First-principles data

formula  theory  remark  electron Schottky barrier [eV]  hole Schottky barrier [eV]
CoAl on Ge(110)  r²SCAN with HSE06 band edges  this method failed its lab check  0.50  0.15